Simulation summary

Lu2Co12P7 in P-6 was studied in DFT (r2SCAN), where its Lu 5d PDOS at EF (states/eV/Lu atom) equals 0.30, its Lu 4f PDOS at EF (states/eV/Lu atom) equals 0.003, its Co 3d PDOS at EF (states/eV/Co atom) equals 0.48 and its P 3p PDOS at EF (states/eV/P atom) equals 0.14.
Ba2Zn3Si4 in C2/m was studied in DFT (r2SCAN), where its abs. cross section per particle volume (small sphere in water, 400–700 nm) equals 12 μm²/μm³ and its abs. cross section per particle volume (small sphere in water, 700–1350 nm) equals 5.1 μm²/μm³.